[a learned potential, harmonic, on a structure that the potential relaxed and DFT didn't] rhombohedral titanium vanadium carbide (Ti2V2C3) (R-3m): minimum optical mode frequency at Γ from a machine-learning force field (MLFF, imaginary modes negative) = 126 cm⁻¹, MLIP highest zone-center phonon frequency without the non-analytical correction = 720 cm⁻¹, lowest phonon frequency at cell-doubling wavevectors from a machine-learning potential (negative if imaginary) = 58 cm⁻¹, most negative phonon frequency (MLIP, 0 if no imaginary modes) = 0 cm⁻¹, maximum phonon frequency (machine-learning potential) = 738 cm⁻¹, average vibrational frequency calculated with a machine-learned force field = 436 cm⁻¹
[a learned potential, harmonic, on a structure that the potential relaxed and DFT didn't] SrZrGeO5 (C2/c): minimum optical mode frequency at Γ from a machine-learning force field (MLFF, imaginary modes negative) = 51 cm⁻¹, MLIP highest zone-center phonon frequency without the non-analytical correction = 878 cm⁻¹, lowest phonon frequency at cell-doubling wavevectors from a machine-learning potential (negative if imaginary) = 35 cm⁻¹, most negative phonon frequency (MLIP, 0 if no imaginary modes) = 0 cm⁻¹, maximum phonon frequency (machine-learning potential) = 886 cm⁻¹, average vibrational frequency calculated with a machine-learned force field = 364 cm⁻¹
[a learned potential, harmonic, on a structure that the potential relaxed and DFT didn't] LiYRuH6 (F-43m), element: Li: minimum optical mode frequency at Γ from a machine-learning force field (MLFF, imaginary modes negative) = 189 cm⁻¹, MLIP highest zone-center phonon frequency without the non-analytical correction = 1932 cm⁻¹, lowest phonon frequency at cell-doubling wavevectors from a machine-learning potential (negative if imaginary) = 94 cm⁻¹, most negative phonon frequency (MLIP, 0 if no imaginary modes) = 0 cm⁻¹, maximum phonon frequency (machine-learning potential) = 1944 cm⁻¹, average vibrational frequency calculated with a machine-learned force field = 812 cm⁻¹
[a learned potential, harmonic, on a structure that the potential relaxed and DFT didn't] rhombohedral Fe-Co-Ga compound Fe3CoGa (R-3m): minimum optical mode frequency at Γ from a machine-learning force field (MLFF, imaginary modes negative) = 111 cm⁻¹, MLIP highest zone-center phonon frequency without the non-analytical correction = 287 cm⁻¹, lowest phonon frequency at cell-doubling wavevectors from a machine-learning potential (negative if imaginary) = 56 cm⁻¹, most negative phonon frequency (MLIP, 0 if no imaginary modes) = 0 cm⁻¹, maximum phonon frequency (machine-learning potential) = 306 cm⁻¹, average vibrational frequency calculated with a machine-learned force field = 209 cm⁻¹